DFT results

We ran revTPSS on O<sub>H</sub> (site 1 of 2) in Cs1 H3 Mg1 (R-3m) (11.1% O substitution) and found that its net spin magnetization integrated over the cell is 1 Bohr magnetons and its largest on-site spin moment is 0.320 Bohr magnetons.